Task: estimate the rev-vdW-DF2//r²SCAN+rVV10 result for the reaction Ru(tmm)(CO)3 → Ru(tmm)(CO)2* + CO* (Ru(tmm)(CO)3 = tricarbonyl(trimethylenemethane)ruthenium) at a full inhibitor layer of hexanethiol (bound by HexSH → C6H13S* + ½ H2; 5.6 per nm²) on clean (100)-oriented TiN surface (in-plane cell area 1.78 nm²) (remark: not checked against measurements; from a constrained structure, not a true saddle; other bonds change too).
Answer: E_TS relative to the separated reactants 7.11 eV and change in transition-state energy due to the inhibitor (inhibited − uninhibited, most favorable site on each) 7.41 eV

Q: What does r²SCAN+rVV10 give for the reaction Ru(EtCp)2 → C14H17Ru* + H* (by C-H scission; Ru(EtCp)2 = bis(ethylcyclopentadienyl)ruthenium) at a full inhibitor layer of methoxytrimethylsilane (bound by SiMe3(OMe) → SiC4H11O* + ½ H2; 2.5 per nm²), less one molecule per cell, on clean Ru(0001) surface (in-plane cell area 1.57 nm²)?
A: The transition-state Bader charge of the reacting Ru atom is 0.08 e, the transition-state Bader charge of the reacting C atom is -0.24 e and the transition-state Bader charge of the reacting H atom is 0.02 e.

Task: estimate the LAK on r²SCAN geometries result for an O atom (bonded to 1 In, 1 Ga and 1 Zn at 1.82 to 2.13 Å) in amorphous InGaZnO4 of low density (4.75 g/cm³) (defect-free, quenched sample 7) (remark: such values missed their lab check; a learned potential made the glass).
Answer: ¹⁷O NMR quadrupolar coupling parameter C_Q 4.77 MHz

Q: What does rev-vdW-DF2//r²SCAN+rVV10 give for the reaction HfI3* + Cl* → Hf vacancy + HfClI3(g) at a top Hf atom (originally bonded to 4 O and 3 Cl) on chlorinated monoclinic HfO2(-111), with 9.2 Cl per nm² (1.31 nm² cell) (remark: not checked against measurements; includes the strain of a crowded layer; may include a rearrangement of the surface)?
A: The etch product desorption energy is 1.21 eV.

Task: estimate the RPBE//r²SCAN+rVV10 result for the reaction SiH3CH3(g) → SiH2CH3* + H* (dissociative adsorption; SiH2CH3 goes to the Ga atom and H to the Ge atom) at the two atoms of one dimer (bare Ge and bare Ga) on adsorbate-free Ge(001)-(2×1) (in-plane supercell area 2.56 nm²) (remark: r2SCAN+rVV10 missed its lab check on barriers; one fragment hasn't reached its own site; other bonds change too).
Answer: reverse barrier 0.31 eV

Q: What does transition-state theory on rev-vdW-DF2//r²SCAN+rVV10 give for butanethiol adsorbed on Cu(100), with half a layer of Cl in fourfold hollows (c(2×2)) (supercell area 1.01 nm², p_gas = 10 Pa) (remark: not checked against measurements)?
A: The log10 of the equilibrium fractional coverage by the intact molecule at 250 °C, ignoring reactions is -9.4.

Task: estimate the r²SCAN-D4//ωB97X-D3(BJ) result for the gas-phase dissociative electron attachment e⁻ + GaMe(OH2) → Ga(OH2) + CH3⁻ (remark: not checked against measurements).
Answer: minimum energy thermochemically required for the reaction at 0 K 2.62 eV

Q: What does r²SCAN+rVV10 give for a surface O atom (bonded to H, and to Si of the adsorbate; 2.0 Å above the adsorbate-free surface's top heavy atom) beside reacted SiH2Cl2 (split into ClHSi (on Ir and O), OH (with O from the slab, with no bond to the surface) and Cl (on Ir)) on Ir(111)-(2×2) with 0.25 ML of O in fcc sites (coverage = 0.98/nm2) (remark: other products may be lower)?
A: The bond distance R(O–H) is 0.96 Å and the substrate–adsorbate bond distance d(O–Si) is 1.64 Å.

Task: estimate the ωB97X-D3(BJ) result for the protolytic ligand substitution of NbF5(g) with HN(CH3)2(g) that produces Nb(N(CH3)2)F4(g) and releases HF(g).
Answer: activation entropy at 298 K and 1 bar relative to the separated reactants on the singlet surface -151.4 J/(mol K) and change in zero-point energy on going from the free reactants to the singlet transition state -2.6 kJ/mol

Task: estimate the CCSD(T)//ωB97X-D3(BJ) result for the gas-phase dissociative electron attachment e⁻ + CHClBr2 → CClBr2 + H⁻ (remark: not checked against measurements).
Answer: minimum energy thermochemically required for the reaction at 0 K 3.25 eV

Q: What does transition-state theory on rev-vdW-DF2//r²SCAN+rVV10 give for the reaction N-H* + Ru(EtCp)(NC4H4) → N-Ru(EtCp)* + pyrrole (Ru(EtCp)(NC4H4) = (ethylcyclopentadienyl)(pyrrolyl)ruthenium) on (3 NH2 + 1 NH3) per 4 top Al atoms on AlN(0001) (supercell area 1.00 nm², p_gas = 10 Pa) (remark: not checked against measurements; other bonds change too; the polar slab has an unscreened field)?
A: The Arrhenius activation energy for desorption of the gaseous product at 250 °C is 0.41 eV and the lg(k_des/s⁻¹) for gaseous product desorption, T = 250 °C is 11.9.

Task: estimate the transition-state theory on rev-vdW-DF2//r²SCAN+rVV10 result for bis(cyclopentadienyl)ruthenium adsorbed on a full inhibitor layer of bis(dimethylamino)dimethylsilane (bound by SiMe2(NMe2)2 + H* → SiC4H12N* + C2H7N; 2.1 per nm²) on non-crystalline SiO2 with 4.1 surface OH groups per square nanometer (in-plane cell area 1.45 nm²) (remark: not checked against measurements; one patch of a glass that a learned potential made; the slab has a lower form; with estimated vibrations).
Answer: Arrhenius activation energy of molecular desorption at 250 °C 0.58 eV, log10 of the rate coefficient for molecular desorption in s⁻¹ at 150 °C 9.4, log10 of the rate coefficient for molecular desorption in s⁻¹ at 250 °C 10.7 and log10 of the rate coefficient for molecular desorption in s⁻¹ at 350 °C 11.6

Q: What does rev-vdW-DF2 give for the reaction CH3CH* → CH2CH* + H* on Si-terminated C54-TiSi2(111)?
A: The TS C···H distance (bond cleavage) is 1.75 Å, the abs(ν_imag) at the TS, rigid slab is 541 cm-1, the net charge on the adsorbate at the saddle point (Bader partitioning) is -1.28 e and the ΔZPE‡ (forward) is -0.14 eV.

Task: estimate the ωB97M-V/SMD//B3LYP-D4 result for the aqueous cleavage of the Si-O bond of Si(CH3)3-OSi(OH)3 (a cluster model of a silylated oxide or low-k film) by water (helped by F⁻) (direct mechanism with no adduct intermediate, 3 additional explicit waters, etchant concentration 1 mol/L) (remark: this method missed its lab check).
Answer: electronic energy of the pre-reaction complex with respect to the separated reactants -63.8 kJ/mol, electronic energy of the transition state relative to the separated reactants (Si-O forms, Si-O breaks and H transfer) 44.0 kJ/mol and product complex (PC) electronic energy relative to infinitely separated reactants -53.7 kJ/mol

Q: What does HSE06 give for an Al vacancy in α-aluminum oxide (#167) (N↑ − N↓ equivalent to 3 μB at q = +2 and 2 μB at q = +1) (remark: the same atoms are lower as another defect; such energies were too low in their lab check)?
A: The vertical emission energy for recombination of a conduction band electron with the defect in charge state +2 is 6.06 eV and the vertical excitation energy from the VBM to the defect level, initial charge state +2 is 2.05 eV.

Q: What does TASK give for O-vacancy defect near the interface of an amorphous SiO2 film on amorphous InGaZnO4 (model #2) (d_int = 2.3 Å (in a-InGaZnO4, from interface #1)) (remark: one site in one model; a metastable level in HSE06; includes a wider rearrangement of the stack; the same calculation in HSE06 missed its lab check)?
A: The (+1/0) charge transition level above the VBM of amorphous InGaZnO4 is 1.34 eV.